Simulation summary

crystal; symmetry; case; functional; result
Fe2Pt5Rh2(010); Fmmm; film 11.4 angstroms in thickness; DFT (PBEsol); surface energy 2.22 J/m²
AlPd4(001); P213; film 13.2 angstroms in thickness; HSE06 hybrid DFT; work function φ 4.60 eV
Hf2NiSi3; Fmmm; -; r²SCAN+rVV10; calculated band-gap energy 0.00 eV
CN2O2Yb2; P-3m1; N-site Se (SeN), 1 of 8 replaced; PET-OMat-S (machine-learned potential); energy of substitution 3.88 eV
InIr2Ti(110); P4/mmm; film 6.3 angstroms in thickness; r2SCAN meta-GGA; DOS within ~0.2 eV of EF 0.848 states/eV per atom
Pt2S4Te2V; P-1; neutral Pt vacancy (Vac_Pt), periodic cell with 36 atoms; r²SCAN+D3(BJ); "average nearest-neighbor outward relaxation at the defect site 0.044 Å; largest displacement magnitude among host-lattice atoms 0.322 Å"
AlCu2Ta(110); P4mm; film 4.0 angstroms in thickness; WC; calculated band-gap energy 0.00 eV
In2MgSe2Te2; C2; -; PET-OMat-S (machine-learned potential); atomic volume 33.3 A^3/atom